crystal & case & functional & remark & result \\
\hline
Ru (0001), bare & reaction RuO4 → RuO3* + O* at a full inhibitor layer of (dimethylamino)dimethyl(octyl)silane (bound by SiMe2(nOct)(NMe2) → SiC12H28N* + ½ H2; 1.9 per nm²), less one molecule per cell,, 1.57 nm² cell, gas at 10 Pa & transition-state theory on optB88-vdW//r2SCAN+rVV10 & not checked against measurements; its electronic state is in doubt; the reference layer relaxed to a lower form; with estimated vibrations & log10 of the site-normalised net rate (s⁻¹) at 150 °C, parallel reactions not considered 4.3; log10 of the site-normalised net rate (s⁻¹) at 250 °C, parallel reactions not considered 4.3; log10 of the site-normalised net rate (s⁻¹) at 350 °C, parallel reactions not considered 4.2 \\
chlorinated (-111) surface of monoclinic HfO2 with terminal and bridging Cl coverages of 2.3 and 6.9 nm⁻², respectively & reaction Mo(CO)6 → Mo(CO)5* + CO, 1.31 nm² cell, gas at 10 Pa & transition-state theory on optB88-vdW//r2SCAN+rVV10 & r2SCAN+rVV10 missed its lab check on sticking probabilities; includes the strain of a crowded layer & log10 of the site-normalised net rate (s⁻¹) at 150 °C, parallel reactions not considered -9.7; log10 of the site-normalised net rate (s⁻¹) at 250 °C, parallel reactions not considered -7.7; log10 of the site-normalised net rate (s⁻¹) at 350 °C, parallel reactions not considered -6.2; log10 of the site-normalised net rate (s⁻¹) at 450 °C, parallel reactions not considered -5.2 \\
clean (100) surface of TiN & reaction [C6H5S]* + Mo(CO)6 → [C6H5S]Mo(CO)5* + CO at a full inhibitor layer of benzenethiol (bound by PhSH → C6H5S* + ½ H2; 2.8 per nm²), 1.78 nm² cell, gas at 10 Pa & transition-state theory on rev-vdW-DF2//r2SCAN+rVV10 & not checked against measurements; an unconfirmed saddle; its electronic state is in doubt; the separated products may be too high; with estimated vibrations & log10 of the site-normalised net rate (s⁻¹) at 150 °C, parallel reactions not considered -11.8; log10 of the site-normalised net rate (s⁻¹) at 250 °C, parallel reactions not considered -9.9; log10 of the site-normalised net rate (s⁻¹) at 350 °C, parallel reactions not considered -8.6 \\
Mo (110), bare & reaction MoCl5 → MoCl4* + Cl* at a full inhibitor layer of FC6H4NH2 (bound by FC6H4NH2 → C6H5NF* + ½ H2; 2.6 per nm²), less one molecule per cell,, 1.54 nm² cell, gas at 10 Pa & transition-state theory on rev-vdW-DF2//r2SCAN+rVV10 & not checked against measurements; its electronic state is in doubt; the product can fall back, so it assumes a further step that takes 1 s; with estimated vibrations & log10 of the site-normalised net rate (s⁻¹) at 250 °C, parallel reactions not considered -0.8; log10 of the site-normalised net rate (s⁻¹) at 400 °C, parallel reactions not considered -0.6; log10 of the site-normalised net rate (s⁻¹) at 550 °C, parallel reactions not considered -0.5 \\